Ir₂MoSi₂ in P3̄m1, #164 by HSE → lowest optical phonon frequency at Γ (imaginary shown as negative) 96.89 cm-1
Li₇Ni in Fm3̄m, #225 by GGA-PBEsol → lowest optical phonon frequency at Γ (imaginary shown as negative) 20.82 cm-1
Al₂Co₃V in P4/mmm, #123 by GGA-PBEsol → lowest optical phonon frequency at Γ (imaginary shown as negative) 154.1 cm-1
Ta2NbN3 in Amm2 by SevenNet-0 (machine-learned potential) → lowest optical phonon frequency at Γ (imaginary shown as negative) 99.31 cm-1
SiSbSe₃ in R3̄, #148 by optB88-vdW → lowest optical phonon frequency at Γ (imaginary shown as negative) 38.03 cm-1
LaBaN in P4/nmm, #129 by GGA-PBEsol (remark: doubtful: differences from other cells or methods may come from unequal k-meshes, smearings or other settings) → lowest optical phonon frequency at Γ (imaginary shown as negative) 43.84 cm-1
InNaSiO₄ in I4̄, #82 by SevenNet-l3i5+D3(BJ) (machine-learned potential) → lowest optical phonon frequency at Γ (imaginary shown as negative) 132.5 cm-1
Pt₅Sr in P6/mmm, #191, +2.4% biaxial strain in the (10-10) plane by r²SCAN → lowest optical phonon frequency at Γ (imaginary shown as negative) 55.55 cm-1